Calculated properties

TASK predicts that an O vacancy with added F near the interface of SiO₂ on Si₀.₇₅Ge₀.₂₅(110) strained to Si (0.3 Å into the a-SiO₂ from interface 1) (remark: one site in one model; shallow levels aren't counted) has a lowest-energy charge state with the Fermi level at the Si₀.₇₅Ge₀.₂₅ valence band edge of 1 e and a q (EF at Si₀.₇₅Ge₀.₂₅ CBM) of -1 e.